At the r2SCAN level, one impact of a neutral 50 eV Ar atom on Cl/Si(100)-(2×1) (two Cl per dimer, one on each atom) (incident at 55° from the normal, on a line that passes 0.91 Å from Cl 1.9 Å above the top and 1.65 Å from Si 1.2 Å below the top, slab at 0 K, at the moment of the greatest force on the projectile) (remark: not checked against measurements; one trajectory, not a mean) shows a potential energy (relative to the slab at rest and the projectile far away) of 17.17 eV. According to r2SCAN on HSE06 geometries, a Fe substitutional on Si in zincblende Si0.5Ge0.5 (an ordered alloy, charge -2, spin 2, about Td symmetry, nucleus: Ge with 3 Si at 2.38 to 2.39 Å and 1 Fe at 2.43 Å, 2.43 Å from the atom with the most spin, mean of 4 alike) (remark: the isotropic part lacks core polarization) has an isotropic ⁷³Ge hyperfine coupling a of -7.19 MHz and an axial ⁷³Ge hyperfine coupling b (A∥ = a + 2b) of -1.18 MHz. According to optB88-vdW on rev-vdW-DF2 geometries, an ordered monolayer of the alcohol C10H5F17O (R-OH → RO* + ½ H2, R = 1H,1H,2H,2H-perfluorodecyl) on clean iridium (111) surface (2.62 × 10¹⁴ molecules/cm², 1 per cell) (remark: not checked against measurements; noisy by about 0.05 eV) has a work function of the uncoated surface of 5.78 eV. At the DD-r2SCAN level, a Nb substitutional on Hf complexed with a Ba substitutional on Hf in monoclinic HfO2 (P21/c) (most stable geometry for each charge state) (remark: the pair may not be bound; not checked against measurements) shows a relaxation volume (charge -3, Fermi level at the valence band top) of 22.4 Å³ and a relaxation volume (charge -3, Fermi level at the conduction band bottom) of 18.6 Å³. At the rev-vdW-DF2 level, WF6 adsorbed on (112)-oriented, Si-terminated tetragonal WSi2 after prior adsorption of 7.2 H atoms/nm² (lateral cell area: 1.24 nm²) (remark: the layer rearranges into a higher form than its reference, and a lower one may exist) shows a net Bader charge on the adsorbate of -1.37 e, a work function change on adsorption of 0.33 eV and a highest harmonic wavenumber of the adsorbate of 678 cm-1. According to r2SCAN+rVV10//rev-vdW-DF2, CH2CHCHC* on NiSi(010) (Ni/Si termination, cell with b < a < c) (remark: the same calculation in rev-vdW-DF2 missed its lab check) has a formation energy (against CH4(g) and H2(g)) of 3.72 eV. According to ωB97M-V/C-PCM//B3LYP-D4 with no outer waters and a literature proton hydration energy, the aqueous half-reaction [Cu(HO2)(H2O)5]²⁺ + e⁻ ⇌ [Cu(HO2)(H2O)4]⁺ + H2O (ligand, in any protonation state: peroxide) (remark: the same calculation in ωB97M-V/SMD missed its lab check; a ligand is largely a radical, so the oxidation state is only formal) has a standard reduction potential vs SHE of 1.69 V. According to r2SCAN+rVV10, the band of the C-H stretch of CH3 bonded to N (mixed with the antisymmetric C-H stretch of CH3 bonded to N; the 2nd highest in wavenumber of 3 such; 5 modes per cell) at the reacting site after the step O-H* + Hf(NMe2)4 → O-Hf(NMe2)3* + HNMe2 on hydroxylated MgO(111) at a bridging-OH coverage of 13.1 per nm² (A_cell = 0.9 nm²) (remark: not checked against measurements; the product may have lower forms) has an infrared intensity (per cell, field normal to the surface) of 190 km/mol.